Calculated properties

tetragonal Fe6 La2 Si6 Sr1 in I4/mmm was studied in r²SCAN, where its average Bader volume per Sr atom equals 17.6 Å^3, its average Bader volume per La atom equals 20.4 Å^3, its average Bader volume per Fe atom equals 14.1 Å^3 and its average Bader volume per Si atom equals 19.5 Å^3.

Within r²SCAN+rVV10, monoclinic S1 Se1 Sn1 in C2/m is found to have an average Bader volume per Sn atom of 15.5 Å^3, an average Bader volume per Se atom of 31.4 Å^3 and an average Bader volume per S atom of 28.4 Å^3.

monoclinic Ca2 P1 Sb1 Zn1 in P2_1/m was studied in r²SCAN+rVV10, where its average Bader volume per Ca atom equals 15.1 Å^3, its average Bader volume per Zn atom equals 20.1 Å^3, its average Bader volume per Sb atom equals 47.0 Å^3 and its average Bader volume per P atom equals 33.9 Å^3.

MnCoRh6 in P4/mmm was studied in r²SCAN, where its average Bader volume per Mn atom equals 9.7 Å^3, its average Bader volume per Co atom equals 10.1 Å^3 and its average Bader volume per Rh atom equals 14.6 Å^3.

tetragonal La1 Mn9 Si4 in I4/mcm was studied in r²SCAN, where its average Bader volume per La atom equals 21.3 Å^3, its average Bader volume per Mn atom equals 12.6 Å^3 and its average Bader volume per Si atom equals 16.9 Å^3.

Within r²SCAN, tetragonal Pt3 Sb1 Y1 in I4mm is found to have an average Bader volume per Y atom of 15.2 Å^3, an average Bader volume per Pt atom of 21.2 Å^3 and an average Bader volume per Sb atom of 22.1 Å^3.

Within r²SCAN+rVV10, monoclinic perfluoroethylene in P2_1/c is found to have an average Bader volume per C atom of 6.5 Å^3 and an average Bader volume per F atom of 14.2 Å^3.

orthorhombic Ga1 Pt1 Yb1 in Pnma was studied in r²SCAN, where its average Bader volume per Yb atom equals 15.4 Å^3, its average Bader volume per Pt atom equals 26.4 Å^3 and its average Bader volume per Ga atom equals 15.8 Å^3.

Within r²SCAN, tetragonal Hf1 In1 Rh2 in P4/mmm is found to have an average Bader volume per Rh atom of 19.4 Å^3, an average Bader volume per Hf atom of 12.6 Å^3 and an average Bader volume per In atom of 16.0 Å^3.

triclinic Co1 Mn2 O9 Sr4 in P1 was studied in r²SCAN+U, where its average Bader volume per Sr atom equals 16.0 Å^3, its average Bader volume per Co atom equals 11.2 Å^3, its average Bader volume per Mn atom equals 6.5 Å^3 and its average Bader volume per O atom equals 13.2 Å^3.

Within r²SCAN, tetragonal Ca1 Mg2 Pd9 in P4/mmm is found to have an average Bader volume per Ca atom of 11.2 Å^3, an average Bader volume per Mg atom of 5.4 Å^3 and an average Bader volume per Pd atom of 18.7 Å^3.

monoclinic Na2 Pa1 Te4 Tl1 in P2/m was studied in r²SCAN+rVV10, where its average Bader volume per Na atom equals 10.6 Å^3, its average Bader volume per Tl atom equals 30.1 Å^3, its average Bader volume per Pa atom equals 22.7 Å^3 and its average Bader volume per Te atom equals 47.7 Å^3.

trigonal Cu4 Ga1 Pt1 in P-3m1 was studied in r²SCAN, where its average Bader volume per Pt atom equals 18.3 Å^3, its average Bader volume per Cu atom equals 11.4 Å^3 and its average Bader volume per Ga atom equals 12.1 Å^3.

monoclinic Co1 O8 P2 Sr2 in P2_1/c was studied in r²SCAN+U, where its average Bader volume per Sr atom equals 17.2 Å^3, its average Bader volume per Co atom equals 9.9 Å^3, its average Bader volume per P atom equals 2.8 Å^3 and its average Bader volume per O atom equals 15.7 Å^3.

Within r²SCAN+U, orthorhombic ferrous selenate in Pmn2_1 is found to have an average Bader volume per Fe atom of 10.1 Å^3, an average Bader volume per Se atom of 8.1 Å^3 and an average Bader volume per O atom of 13.7 Å^3.

Within r²SCAN, orthorhombic Fe4 Ni3 Si1 in Immm is found to have an average Bader volume per Fe atom of 11.1 Å^3, an average Bader volume per Ni atom of 11.6 Å^3 and an average Bader volume per Si atom of 11.8 Å^3.

Within r²SCAN, hexagonal Ge3 P1 Zr5 in P6_3/mcm is found to have an average Bader volume per Zr atom of 15.3 Å^3, an average Bader volume per Ge atom of 24.4 Å^3 and an average Bader volume per P atom of 19.3 Å^3.

tetragonal Au1 Sn3 in I-42m was studied in r²SCAN, where its average Bader volume per Au atom equals 24.9 Å^3 and its average Bader volume per Sn atom equals 24.9 Å^3.

Ba5Mg4In in P4/mmm was studied in r²SCAN, where its average Bader volume per Ba atom equals 35.5 Å^3, its average Bader volume per Mg atom equals 46.6 Å^3 and its average Bader volume per In atom equals 48.9 Å^3.

rhombohedral Cr1 S3 Sn1 in R-3 was studied in r²SCAN+rVV10, where its average Bader volume per Cr atom equals 9.7 Å^3, its average Bader volume per Sn atom equals 19.4 Å^3 and its average Bader volume per S atom equals 25.2 Å^3.

cubic Mg1 Sn3 in Pm-3m was studied in r²SCAN, where its average Bader volume per Mg atom equals 8.6 Å^3 and its average Bader volume per Sn atom equals 31.1 Å^3.

Within r²SCAN+U, Bi3FeCr2O12 in C2/c is found to have an average Bader volume per Bi atom of 17.5 Å^3, an average Bader volume per Fe atom of 8.9 Å^3, an average Bader volume per Cr atom of 6.8 Å^3 and an average Bader volume per O atom of 13.8 Å^3.

Within r²SCAN, orthorhombic Pt1 Sn2 Y1 in Cmcm is found to have an average Bader volume per Y atom of 17.8 Å^3, an average Bader volume per Pt atom of 27.1 Å^3 and an average Bader volume per Sn atom of 24.9 Å^3.

Within r²SCAN+rVV10, trigonal Ra1 S3 Sr2 in P-3m1 is found to have an average Bader volume per Ra atom of 30.9 Å^3, an average Bader volume per Sr atom of 19.3 Å^3 and an average Bader volume per S atom of 36.6 Å^3.